When the (101) surface plane of VMo₂B₂ (P4/mbm) (5.5 Å thick) is calculated with PET-OMAD-S (machine-learned potential), the surface energy is 3.70 J/m2.

When the (11-20) surface of RaRhF6 (R-3m) (3.8 Å film) is calculated with DFT (r2SCAN), the magnetization M is 0.12 μB per atom.

When the (100) surface plane of BaVNiP₂ (I-4m2) (7.7 Å thick) is calculated with DFT (r2SCAN), the surface energy is 1.21 J/m2.

When a neutral platinum vacancy defect (site 2 of 4) in Ti₂PtNiGe₂ (Pm) (48-atom supercell, referenced to the pure elements) is calculated with DFT (r2SCAN), the energy of formation is 2.98 eV.

We ran hybrid DFT (HSE06) on O substituting for N (site 1 of 3) in Al5BN3As3 (P3m1) (1 in 12) and found that its near-Fermi-level density of states (DOS, window half-width ≈ 0.4 eV) is 0.080 states/eV per atom.

When the (001) surface plane of Pt₈Sn (I4/mmm) (7.9 Å thick) is calculated with DFT (PBEsol), the E_vac − EF is 5.45 eV.

We ran DFT (PBEsol) on Ti2C (P-62m) and found that its calculated electronic band gap is 0.00 eV.

When the (0001) surface of Ba3IrC3N3 (P63/m) (11.4 Å film) is calculated with hybrid DFT (HSE06), the calculated electronic band gap is 0.49 eV.

We ran DFT (r2SCAN) on Be substituting for Al in Ga3AlPAs3 (Pc) (1 in 4) and found that its energy of substitution is 0.99 eV.

When Sb substituting for Se (next to 3 Cu and 1 Ta) in Cu6TaNbSe8 (I-4m2) (1 in 16) is calculated with BEEF-vdW (remark: doubtful), the total spin magnetic moment of the cell is 0.200 μ_B and the largest local magnetic moment (spin contribution) is 0.022 μ_B.

We ran DFT (PBEsol) on Hf2Ta3Ge4 (P21/c) and found that its near-Fermi-level density of states (DOS, window half-width ≈ 0.4 eV) is 0.366 states/eV per atom.

When ordered BaSi₁.₂₅Ge₀.₇₅ (R3) is calculated with PET-OMAD-S (machine-learned potential), the formation energy per atom is -0.45 eV per atom.